Simulation summary

| Compound | Symmetry | System | Functional | Remark | ΔE_sub [eV] |
|---|---|---|---|---|---|
| Mg3RhPd2Ga3 | P-62m | Sn substituting for Mg, 1 in 9 | HSE06 hybrid DFT | - | 0.35 |
| Pb4Se4SnTe | Cm | Sb replacing Pb (SbPb) (site 2 of 4), substituted fraction x = 1/12 | DFT (PBEsol) | - | 1.21 |
| D022 Al3V | I4/mmm | Cd replacing vanadium (Cd_V), substituted fraction x = 1/9 | DFT (PBEsol) | - | 2.70 |
| PdNi4Cu3 | P2/c | Au substituting for Cu (site 1 of 2), 1 in 12 | r²SCAN+rVV10 | doubtful: it includes the strain energy of another functional's geometry | 0.25 |
| B2Ni5Y | Immm | Hf replacing Y (HfY), substituted fraction x = 1/4 | HSE06 hybrid DFT | - | 0.17 |
| As3CuSn2 | Cc | Si replacing As (SiAs) (site 2 of 3), substituted fraction x = 1/18 | HSE06 hybrid DFT | doubtful: it includes the strain energy of another functional's geometry | 0.93 |
| AuBi2Y | P4/mmm | Sn replacing Bi (SnBi), substituted fraction x = 1/16 | HSE06 hybrid DFT | - | -0.03 |
| HfNi4Al3 | P4/mmm | Pb substituting for Al (site 3 of 3), 1 in 12 | r2SCAN meta-GGA | - | 2.63 |
| Ca2FeLaO6 | R-3 | Co replacing Fe (CoFe), substituted fraction x = 1/4 | HSE06 hybrid DFT | not the ground state; doubtful: it includes the strain energy of another functional's geometry | 1.85 |
| V8Zn | I4/mmm | Cr replacing vanadium (Cr_V) (next to 12 V and 2 Zn), substituted fraction x = 1/24 | MACE-MPA-0 (machine-learned potential) | - | 0.00 |
| MnNi3S4 | P-43m | Ag replacing Mn (AgMn), substituted fraction x = 1/4 | DFT-LDA | doubtful: it includes the strain energy of another functional's geometry | 5.18 |
| Ba3Hf2O9Zr | P-3m1 | N replacing O (NO) (next to 1 Hf and 1 Zr), substituted fraction x = 1/18 | vdW-DF2 | doubtful: it includes the strain energy of another functional's geometry | 5.22 |
| CdO | R3m | F replacing O (FO) (site 1 of 3), substituted fraction x = 1/12 | r2SCAN meta-GGA | - | -1.26 |
| HfNb2O8Ti | Pm | N replacing O (NO) (site 4 of 8), substituted fraction x = 1/16 | DFT (PBEsol) | doubtful | 2.42 |
| AlAs2In5P4 | Pm | Se replacing P (SeP) (site 3 of 4), substituted fraction x = 1/16 | HSE06 hybrid DFT | doubtful | 0.55 |
| I5KNa4 | Immm | Sr replacing K (SrK), substituted fraction x = 1/5 | PET-OMAD-S (machine-learned potential) | - | -1.23 |
| As4Y3Zr | Cmmm | Zn replacing As (ZnAs) (next to 4 Y and 2 Zr), substituted fraction x = 1/16 | r²SCAN-L | doubtful: it includes the strain energy of another functional's geometry | 2.95 |
| MgNaSb | P4/nmm | Ca replacing Mg (CaMg), substituted fraction x = 1/16 | DFT-LDA | doubtful: it includes the strain energy of another functional's geometry | -0.52 |
| Sn2Si3C2Ge3 | I-4m2 | Ga substituting for Si (next to 4 C), 1 in 15 | DFT (PBEsol) | - | -0.67 |
| Mg2Cu3Ge | P63/mmc | Li substituting for Mg, 1 in 12 | MACE-MPA-0 (machine-learned potential) | - | -0.05 |
| Cd6HgSeTe6 | R3m | Sb replacing Te (SbTe) (site 4 of 6), substituted fraction x = 1/18 | HSE06 hybrid DFT | doubtful: it includes the strain energy of another functional's geometry | 1.42 |
| chalcopyrite CdP2Si | - | Ta replacing Cd (TaCd), substituted fraction x = 1/10 | TM | doubtful: it includes the strain energy of another functional's geometry | 2.10 |
| InLiO6Pb2 | R3 | Hg replacing In (HgIn), substituted fraction x = 1/4 | PET-OMat-S (machine-learned potential) | - | 4.56 |
| FeIn2Se4 | I-4 | Bi replacing Fe (BiFe), substituted fraction x = 1/5 | HSE06 hybrid DFT | doubtful: it includes the strain energy of another functional's geometry | 2.56 |
| chalcopyrite MgP2Si | - | Be replacing Mg (BeMg), substituted fraction x = 1/10 | r²SCAN+D3(BJ)-ATM | - | 0.97 |
| Al3CoMn2 | P4/mmm | Ge replacing Al (GeAl) (12-fold site), substituted fraction x = 1/12 | MACE-MPA-0 (machine-learned potential) | - | 0.48 |
| Mo3Te4 | R-3 | B replacing Te (BTe) (3-fold site), substituted fraction x = 1/16 | r2SCAN meta-GGA | - | 2.94 |
| Hg7STe6 | I-4m2 | Cu replacing Hg (CuHg) (site 4 of 4), substituted fraction x = 1/14 | PET-OMat-S (machine-learned potential) | - | 0.28 |
| Nb2O5 | P-1 | Ni replacing Nb (NiNb), substituted fraction x = 1/8 | r2SCAN meta-GGA | - | 10.36 |
| Nb2AuC | P63/mmc | Ge substituting for C, 1 in 8 | DFT-LDA | doubtful: it includes the strain energy of another functional's geometry | 4.36 |
| CrCu7 | Fm-3m | Mn substituting for Cr, 1 in 4 | DFT (PBEsol) | - | -0.48 |
| IORb3 | Pm-3m | Cl replacing I (ClI), substituted fraction x = 1/7 | DFT (PBEsol) | - | -0.33 |